Simulation summary

With AMSET without the carriers' screening of phonons (r²SCAN's bands fitted to HSE06's, with spin-orbit coupling), we obtain for B$_{3}$Ba$_{5}$CNO$_{9}$ (space group C222$_{1}$) a ratio of POP to total scattering rate for holes in the pristine crystal at T = 900 K of 98 %, a thermoelectric power factor (PF) anisotropy ratio, best/worst axis, with hole doping optimized for the best axis (AMSET, T = 900 K) of 3.5, an AMSET best-axis power factor S²σ at optimal hole doping at 900 K of 0.3 μW/(cm K²), an AMSET-predicted p-type electrical conductivity at a carrier density of 10¹⁹ cm⁻³ and T = 900 K of 0.00 S/cm and a hole mobility at p = 10¹⁹ cm⁻³ and 900 K (AMSET) of 0.0 cm²/(V s).
Calculations on GeMoO$_{4}$ (space group C2/m) (temperature: 300) with Boltzmann equation in r²SCAN yield a mean relative phonon linewidth at 300 K (BTE, r2SCAN) of 0.81 % and a wave-like tunneling fraction of the lattice thermal conductivity at 300 K from the Boltzmann transport equation with r2SCAN of 1.50 %.